| Crystal | Space group | System | Theory | Remark | Result |
|---|---|---|---|---|---|
| 4H-SiC | - | Cl substitutional on C adjacent to an As substitutional on Si, 4H polytype, charge 0, Cs symmetry, atom: the defect's Cl, with 3 Si as neighbours | HSE06 at r²SCAN's lattice | - | ω_E (stiffest axis, all other atoms clamped) 309 cm⁻¹ |
| monoclinic HfO₂(-111) with hydroxyl coverages of 2.3 OH/nm² (terminal) and 2.3 OH/nm² (bridging) | - | reaction O-H* + O-Sn(NMe2)3* → (O)2Sn(NMe2)2* + HNMe2 (later ligand exchange; following O-H* + Sn(NMe2)4 → O-Sn(NMe2)3* + HNMe2; the grafted Sn is bonded to two O of the surface), 1.31 nm² cell | transition-state theory on rev-vdW-DF2//r²SCAN+rVV10 | r2SCAN+rVV10 missed its lab check on barriers; the products lie above the transition state | log10 k (k in s⁻¹) at 100 °C 0.0; log10 k (k in s⁻¹) at 200 °C 2.6; log10 k (k in s⁻¹) at 300 °C 4.3; log10 k (k in s⁻¹) at 400 °C 5.5 |
| sapphire (Al₂O₃) | - | N substitutional on O adjacent to a Ga substitutional on Al, charge +2, spin 1/2, about C1 symmetry, nucleus: Al with 5 O at 1.84 to 1.96 Å and 1 N at 2.10 Å, 2.1 Å from the atom with the most spin | HSE06 hybrid DFT | - | e²qQ/h of ²⁷Al 4.72 MHz; η_Q 0.56; site spin magnetisation (Voronoi-cell integration) 0.004 electrons; s contribution to the site's PAW-sphere spin magnetisation -0.002 electrons; atomic d spin population ρ_d (PAW sphere) 0.002 electrons |
| Ru | Fm-3m | in biaxial tension in (110), equal strains in the plane, free along its normal | r2SCAN meta-GGA | - | smallest elastic wave modulus when biaxially strained by 2% 107.3 GPa |
| amorphous SiO₂ (4.1 OH/nm²) | - | etch step (*O)3Si(OH) + HF(g) + H2O(g) → (*O)2SiF(OH) + *OH + H2O(g) (HF breaking the Si-O back bond, with H2O as the proton's relay), at a site where one Si atom starts bonded to O at 1.60, O at 1.63, O at 1.64, O at 1.64 Å, 1.45 nm² cell | rev-vdW-DF2//r²SCAN+rVV10 | r2SCAN+rVV10 missed its lab check on barriers; a better way to the gas may need less; a higher saddle may lie on the way; one patch of a glass that a learned potential made; one site of one small amorphous model; the surface is metastable, as it has a lower form | overall barrier including desorption (largest rise from any state to a later one) 1.47 eV |
| Si | - | Ni interstitial adjacent to In at a substitutional site, charge +1, atom: Si with 1 Ni at 2.32 Å, 3 Si at 2.33 to 2.36 Å and 1 In at 2.73 Å, 2.3 Å from the defect | PBEsol ΔSCF on r²SCAN geometries | such values missed their lab check; one k-point can split like atoms by about 0.3 eV; the frozen core may make Si's shifts 10 to 20% too large; less sure, as charge may have moved towards the hole | Si 2p core-level shift (CLS) referenced to the ideal bulk crystal 0.10 eV |
| bare β-Si₃N₄ (0001) surface | - | O atom (bonded to C and Ti, and to Si of the surface; one of 2 alike) of intact adsorbed Ti(OiPr)4, coverage 0.67 per nm² | PBEsol ΔSCF on r²SCAN+rVV10 geometries | its lab check passed, but had no case like this; the surface is metastable, as it has a lower form | E_B(O 1s) (adsorbate-free surface E_vac = 0, calibrated to one experimental line) 538.42 eV |
| rupture of the Si–O linkage of Si(C₂H₅)(CH₃)₂–OSiH₃ by aqueous F⁻, as a cluster model of a silylated oxide or low-k film | - | 3 further explicit waters, etchant at 1 mol/L, an alternative to the lowest path found, direct path with no adduct | r²SCAN-D4/SMD//B3LYP-D4 | this method missed its lab check | ΔG‡(25 °C, largest rise from reactants or any earlier minimum) 91.8 kJ mol⁻¹ |
| elementary step Rh(cod)(ads) → Rh(cyclo[CH₂CH₂CHCHCH₂CHCHCH])(ads) + H(ads) on Rh(100) | - | cod: 1,5-cyclooctadiene | harmonic transition-state theory on optB88-vdW//rev-vdW-DF2 | the same calculation in rev-vdW-DF2 missed its lab check on barriers | log10 k_f(200 °C) in s⁻¹ 3.9; log10 k_f(300 °C) in s⁻¹ 5.4; log10 k_f(400 °C) in s⁻¹ 6.4; common logarithm of the rate constant of the back reaction in s⁻¹ per site, at 300 °C and unit coverages 5.8 |
| baddeleyite (ZrO₂) | - | missing O atom adjacent to a Ta substitutional on Zr, charge -1, on the O site with 4 Zr at 2.15 to 2.27 Å, atom: Zr with 6 O at 2.11 to 2.23 Å, 2.1 Å from the defect | HSE06 ΔSCF on r²SCAN geometries | such values missed their lab check, which had only other elements | Zr 3d core-level shift (CLS) referenced to the ideal bulk crystal -1.92 eV |
| wurtzite GaN alloyed with Li and Ta at 16.7% and 16.7% of the cation sites, respectively | - | stress-free, one quasi-random Ga32Li8Ta8N48 cell | r²SCAN+rVV10 | - | mean Bader charge on Ga atoms 1.65 e; mean Bader charge on Li atoms 0.88 e; mean Bader charge on Ta atoms 2.50 e; mean Bader charge on N atoms -1.66 e |
| amorphous oxide with a metal composition of In:Ga:Zn = 3:1:1 | - | In atom (bonded to 6 O at 2.13 to 2.24 Å), defect-free, quenched sample 8 | LAK on r²SCAN geometries | such values missed their lab check, which had only other elements; a learned potential made the glass | C_Q (e²qQ/h) of ¹¹⁵In 156 MHz |
| reaction Ni(Me-amd)2* → Ni(Me-amd)* + Me-amd* on Al/Ni-terminated NiAl(110) precovered with 11.0 H per nm² | - | 1.64 nm² cell, Me-amd: N,N'-dimethylacetamidinate | harmonic transition-state theory on RPBE//rev-vdW-DF2 | the barrier may be far too high, as the path may not begin at the reactant's lowest pose; may be too fast, as any rise to the separated fragments isn't counted | log10 k_f(200 °C) in s⁻¹ 2.0; log10 k_f(300 °C) in s⁻¹ 4.1; log10 k_f(400 °C) in s⁻¹ 5.6; base-10 logarithm of the reaction probability per incident gas molecule at 300 °C, if not blocked by the layer -13.6 |
| non-crystalline Ga₂O₃ | - | Ga atom (bonded to 5 O; to 4 O without the defect; 3.43 Å from the defect) at interstitial H (charge -1; as a hydroxyl; nearest metals Ga at 2.5 Å, Ga at 2.6 Å, Ga at 3.1 Å, Ga at 3.1 Å and Ga at 3.2 Å) | HSE06 on r²SCAN geometries | such values missed their lab check; a learned potential made the glass; metals trap two of the electrons; includes a lasting rearrangement of the glass | ⁷¹Ga C_Q -26.0 MHz |
| transgranular (lattice) diffusion of Ag in fcc Ir | - | - | r2SCAN meta-GGA | this method missed its lab check | E_a (diffusion, incl. any defect formation) 4.04 eV |
| clean (110)-oriented GaAs surface | - | reaction PH2C(CH3)3(g) → PHC(CH3)3* + H* (dissociative adsorption; PHC(CH3)3 goes to the Ga atom and H to the As atom) at two bonded surface atoms (bare Ga and bare As), 1.35 nm² cell | rev-vdW-DF2//r²SCAN+rVV10 | r2SCAN+rVV10 missed its lab check on barriers | activation energy from the adsorbed state 1.42 eV; transition-state energy relative to the separated reactants 0.42 eV; backward reaction barrier 0.88 eV |